Calculated properties

With TPSS, we obtain for rhombohedral BaTiO3 [R3m] (remark: doubtful: it includes the strain energy of another functional's geometry) an energy relative to the Amm2 structure of -0.52 meV/atom.